Computed values

L12 TaCo₃ (space group Pm3̄m) by DFT (LDA) => density of states within about 0.2 eV of the Fermi level 0.995 states/eV per atom, mean Fermi velocity 2.633 10⁵ m/s
VCd₃ (space group Pm3̄m), lattice fixed to that of NbCd₃ by DFT-PBEsol => density of states within about 0.2 eV of the Fermi level 1.107 states/eV per atom, mean Fermi velocity 2.407 10⁵ m/s, spin polarisation near the Fermi level 9.49 %, largest spin moment on one atom 1.550 μB
Y₃RhAgPdGa₃ (space group P6̄) by hybrid DFT (HSE06) => density of states within about 0.2 eV of the Fermi level 0.644 states/eV per atom
Ti₂CoPtSi₂ (space group R3m), lattice fixed to that of Ti₂CoNiSi₂ by vdW-DF-cx => density of states within about 0.2 eV of the Fermi level 0.567 states/eV per atom
TiPtGe2 (space group Pmc21), -3% uniaxial strain along [010] by DFT-PBEsol => density of states within about 0.2 eV of the Fermi level 0.566 states/eV per atom, energy relative to the unstrained cell 5.302 meV/atom, uniaxial stress, positive in tension -2.992 GPa
TaMnPd₆ (space group P4/mmm) by DFT (r2SCAN) => density of states within about 0.2 eV of the Fermi level 0.309 states/eV per atom, spin polarisation near the Fermi level 14.27 %, shear modulus (Hill average) 85.81 GPa, Young's modulus (Hill average) 223.9 GPa, elastic constant C11 315.6 GPa, elastic constant C12 96.05 GPa
V₅Cu (space group P4/mmm) by hybrid DFT (HSE06) => density of states within about 0.2 eV of the Fermi level 0.940 states/eV per atom
YCoSi₂ (space group Cmcm) by DFT (r2SCAN) => density of states within about 0.2 eV of the Fermi level 0.449 states/eV per atom
O (space group I4/mmm) by TPSS => density of states within about 0.2 eV of the Fermi level 0.387 states/eV per atom, mean Fermi velocity 5.598 10⁵ m/s
TaMo3 (space group Immm), -1% uniaxial strain along [001] by optB88-vdW => density of states within about 0.2 eV of the Fermi level 0.489 states/eV per atom, mean Fermi velocity 7.507 10⁵ m/s
WNi3 (space group Pm-3n) by TPSS => density of states within about 0.2 eV of the Fermi level 0.271 states/eV per atom
Pt₅Li (space group P4/mmm), lattice fixed to that of Pt₅Cu by LDA (VWN) => density of states within about 0.2 eV of the Fermi level 1.385 states/eV per atom
Ir₇Sn (space group Fm3̄m) by r2SCAN+SOC => density of states within about 0.2 eV of the Fermi level 0.745 states/eV per atom
YZn₄Ga₂ (space group Cmmm), under 5 GPa pressure by DFT-PBEsol => density of states within about 0.2 eV of the Fermi level 0.273 states/eV per atom, shear modulus (Hill average) 53.06 GPa, Young's modulus (Hill average) 137.0 GPa, Poisson's ratio (Hill average) 0.291, longitudinal speed of sound in a polycrystal 4.937 km/s, transverse speed of sound in a polycrystal 2.680 km/s
Sc₂SbTe (space group Pmmn) by OFR2 => density of states within about 0.2 eV of the Fermi level 0.490 states/eV per atom
Co₃CuAl₃ (space group R3m), +3% strain applied along the [0001] axis by GAM => density of states within about 0.2 eV of the Fermi level 0.699 states/eV per atom, spin polarisation near the Fermi level -54.98 %, largest spin moment on one atom 1.901 μB
Fe3Rh (space group Fm-3m) by hybrid DFT (HSE06) => density of states within about 0.2 eV of the Fermi level 0.236 states/eV per atom, spin polarisation near the Fermi level -43.09 %, largest spin moment on one atom 3.153 μB
Yb₃InC (space group Pm3̄m), -1.5% strain applied along the [111] axis by WC (remark: doubtful: differences from other cells or methods may come from unequal k-meshes, smearings or other settings) => density of states within about 0.2 eV of the Fermi level 2.788 states/eV per atom
Sr₂CdPBi (space group P4/mmm) by hybrid DFT (HSE06) => density of states within about 0.2 eV of the Fermi level 0.135 states/eV per atom
Ti₅TaSb₂ (space group P4̄m2) by DFT (LDA) (remark: doubtful: the average over energy may be far from the value at the Fermi level itself, and can even change the other way) => density of states within about 0.2 eV of the Fermi level 1.615 states/eV per atom
SrCaCo₄As₄ (space group I422) by DFT (LDA) => density of states within about 0.2 eV of the Fermi level 0.444 states/eV per atom
Ni₂W₂Si₃Ge (space group P4mm), strained +4.5% in shear between [100] and [001] by DFT-PBEsol => density of states within about 0.2 eV of the Fermi level 0.737 states/eV per atom, energy relative to the unstrained cell 3.266 meV/atom, shear stress 1.814 GPa
RuIrCu₃Al₅ (space group Cm) by r2SCAN+SOC => density of states within about 0.2 eV of the Fermi level 0.298 states/eV per atom
rock-salt CdTe (space group Fm-3m), +1.6% uniaxial strain along [001], other dimensions held by DFT (r2SCAN) => density of states within about 0.2 eV of the Fermi level 0.417 states/eV per atom, mean Fermi velocity 4.974 10⁵ m/s, energy relative to the unstrained cell 1.618 meV/atom, uniaxial stress, positive in tension 1.370 GPa
WMoCo (space group P3m1) by mBEEF => density of states within about 0.2 eV of the Fermi level 0.675 states/eV per atom, mean Fermi velocity 5.050 10⁵ m/s, spin polarisation near the Fermi level 5.40 %, largest spin moment on one atom 1.673 μB
Ta₃ZnN (space group Cmcm) by r2SCAN+SOC => density of states within about 0.2 eV of the Fermi level 0.323 states/eV per atom
Hf₃MoSe₆ (space group R3̄) by TM => density of states within about 0.2 eV of the Fermi level 0.474 states/eV per atom, spin polarisation near the Fermi level -12.82 %, largest spin moment on one atom 1.271 μB
TaSbRh₆ (space group P4/mmm), -1.2% strain applied along the [110] axis by hybrid DFT (HSE06) => density of states within about 0.2 eV of the Fermi level 0.399 states/eV per atom, energy relative to the unstrained cell 2.609 meV/atom, uniaxial stress, positive in tension -4.938 GPa
NiAuAg4 (space group P4/mmm) by DFT-PBEsol => density of states within about 0.2 eV of the Fermi level 0.507 states/eV per atom
LaPtIn₄Ga₂ (space group P4/mmm), biaxial ε_∥ = +1.5%, (001) plane by r2SCAN-L => density of states within about 0.2 eV of the Fermi level 0.332 states/eV per atom
Ti₄InPbN₂ (space group P6̄m2) by revTPSS => density of states within about 0.2 eV of the Fermi level 0.641 states/eV per atom
TiNb2CrN4 (space group R3m) by DFT (LDA) => density of states within about 0.2 eV of the Fermi level 0.478 states/eV per atom, spin polarisation near the Fermi level 4.94 %, largest spin moment on one atom 1.979 μB